{"compound": "Tl₂Hf₅C₃", "space_group": "R3̄m", "system": "(011̄2) surface", "method": "r²SCAN", "WF [eV]": 3.71}
{"compound": "tellurobismuthite (bismuth telluride)", "measured": "band gap 0.13 eV (trigonal)", "method": "HSE06", "calculated bandgap [eV]": 0.70}
{"compound": "Sc5ZrN4", "space_group": "P-3m1", "method": "r²SCAN", "V/N [Å^3/atom]": 14.3}
{"compound": "Rh6CuGa5", "space_group": "Cmmm", "system": "(100) surface", "method": "r²SCAN", "WF [eV]": 4.79}
{"compound": "GaLi₃GeO₅", "space_group": "Pna2₁", "method": "r²SCAN", "magnetization M [Bohr magnetons per atom]": 0.00}
{"compound": "guanajuatite (bismuth selenide)", "system": "neutral missing Se atom, Se-rich", "method": "r2SCAN+D4", "formation energy [eV]": 1.81}
{"compound": "SO2F2", "space_group": "P41212", "method": "DD-RSH-CAM", "calculated bandgap [eV]": 12.59}
{"compound": "NiGeB₂O₆", "space_group": "R3̄", "method": "r2SCAN+U", "remark": "the magnetic order is undecided", "maximum on-site magnetic moment [Bohr magnetons]": 1.74, "J_s [T]": 0.27, "energy by which FM order is favored over the best competing order [meV per magnetic atom]": 0.0}